Calculations on Rb substituting for Sr (10-fold site) in Sr3TiO5 [I4/mcm, No. 140] (1 in 12) with WC (remark: doubtful: it includes the strain energy of another functional's geometry) yield an energy of substitution of 3.50 eV. With r²SCAN, we obtain for Sn substituting for Pb in SbPbF7 [P-1, No. 2] (1 in 4) (remark: doubtful: it includes the strain energy of another functional's geometry) an energy of substitution of 0.70 eV. Calculations on Sb substituting for Ge (site 6 of 8) in SnGe2 [Cm, No. 8] (1 in 24) with PBEsol yield an energy of substitution of 0.46 eV. With PBEsol, we obtain for Al substituting for Pt in Ta5VPt2 [P-4m2, No. 115] (1 in 8) an energy of substitution of 0.71 eV. With LDA, we obtain for Sn substituting for Ga (12-fold site) in AgGa6 [P4/mmm, No. 123] (1 in 24) an energy of substitution of 0.33 eV. Calculations on Se substituting for Te in ordered KTe0.5S1.5 [P21/c, No. 14] (1 in 4) with PBEsol yield an energy of substitution of 0.53 eV. Calculations on Ir substituting for W in hexagonal WSi2 [P6222] (1 in 9) with PET-OMat-S (machine-learned potential) yield an energy of substitution of 1.16 eV. Calculations on Pb substituting for In in BaCa2Mg2In2 [R-3m] (1 in 8) with PBEsol+D3(BJ) (remark: doubtful: it includes the strain energy of another functional's geometry) yield an energy of substitution of -0.49 eV. With SevenNet-l3i5+D3(BJ) (machine-learned potential), we obtain for Te substituting for S in AgCd2TlS4 [I-42m] (1 in 16) an energy of substitution of 0.59 eV. Calculations on In substituting for Mn in manganese selenide [P4/nmm, No. 129] (1 in 16) with PET-OMat-S (machine-learned potential) (remark: doubtful: it includes the strain energy of another functional's geometry) yield an energy of substitution of 0.05 eV. Calculations on Br substituting for Se (site 3 of 5) in Cd7ZnSe5Te3 [P3m1] (1 in 15) with r²SCAN+rVV10 yield an energy of substitution of 0.65 eV. Calculations on Zn substituting for Al in Mg2RhAl4Ge2 [C2/m, No. 12] (1 in 16) with HSE06 (remark: doubtful: it includes the strain energy of another functional's geometry) yield an energy of substitution of 0.18 eV. With HSE06, we obtain for Sb substituting for Ge in Li2PbGeCl6 [R3, No. 146] (1 in 4) (remark: doubtful: it includes the strain energy of another functional's geometry) an energy of substitution of 1.88 eV. With MACE-MPA-0 (machine-learned potential), we obtain for Ga substituting for Ge in La10Ge3As3 [P-62m, No. 189] (1 in 6) an energy of substitution of 0.74 eV. With PBEsol, we obtain for Hf substituting for Sc (16-fold site) in Sc3Pt7Si4 [P-1] (1 in 6) an energy of substitution of 0.84 eV. With HSE06, we obtain for Sr substituting for Ba in BaPtPdAl2 [Cmme, No. 67] (1 in 6) (remark: doubtful: it includes the strain energy of another functional's geometry) an energy of substitution of -0.41 eV. Calculations on Ga substituting for Mn in MnIn2GeO6 [R3, No. 146] (1 in 4) with r²SCAN+rVV10 yield an energy of substitution of 1.23 eV. Calculations on Rh substituting for Ir in MgIrP [P21/c, No. 14] (1 in 8) with HSE06 yield an energy of substitution of -0.44 eV. With r²SCAN, we obtain for Sn substituting for Sb in LiMnSb [P4/nmm] (1 in 8) an energy of substitution of 1.49 eV. Calculations on vanadium substituting for Ti in TiSi3C4 [Amm2, No. 38] (1 in 6) with SevenNet-0 (machine-learned potential) yield an energy of substitution of 1.12 eV. Calculations on Pt substituting for Ru in Mo2Ru3Ni3 [P-6m2, No. 187] (1 in 9) with LDA (remark: doubtful: it includes the strain energy of another functional's geometry) yield an energy of substitution of -0.62 eV. Calculations on Bi substituting for Te (next to 2 V and 1 Zr) in a sheet of ZrV2Te6 (1 in 18) with PBEsol yield an energy of substitution of 1.11 eV. With PBEsol, we obtain for Rh substituting for In in fluorite-type AuIn2 (1 in 16) (remark: doubtful) an energy of substitution of 1.31 eV. With LDA, we obtain for Cl substituting for S (2-fold site) in KAsS3 [P1, No. 1] (1 in 18) (remark: doubtful: it includes the strain energy of another functional's geometry) an energy of substitution of 0.51 eV. Calculations on Cr substituting for Cu in B2 PdCu [Pm-3m] (1 in 16) with r²SCAN yield an energy of substitution of -0.18 eV. With PET-MAD-S 1.6 (machine-learned potential), we obtain for Zr substituting for Ti in Hf5TiN6 [P-6m2] (1 in 4) an energy of substitution of -0.26 eV. With MS-B86bl, we obtain for Zr substituting for Ti (3-fold site) in Ti8SiC3 [R-3m, No. 166] (1 in 16) (remark: doubtful: it includes the strain energy of another functional's geometry) an energy of substitution of -0.47 eV. With vdW-DF-C09, we obtain for Co substituting for Nb in niobium monosulfide [P-3m1, No. 164] (1 in 18) (remark: doubtful: it includes the strain energy of another functional's geometry) an energy of substitution of 1.56 eV. Calculations on Au substituting for Ru (next to 8 Al, 2 Co, 1 Ni and 3 Ru) in Ru3CoNi2Al6 [Amm2, No. 38] (1 in 6) with HSE06 yield an energy of substitution of 1.17 eV. Calculations on O substituting for N (next to 4 Sc and 2 Y) in Y2Sc5AlN8 [C2/m, No. 12] (1 in 16) with PBEsol yield an energy of substitution of -3.25 eV. Calculations on Ta substituting for Nb (site 1 of 2) in Nb3CN2 [R32, No. 155] (1 in 24) with r²SCAN yield an energy of substitution of 0.03 eV. Calculations on In substituting for Sn in TlSn2Br5 [Fmmm] (1 in 8) with r²SCAN yield an energy of substitution of 0.41 eV.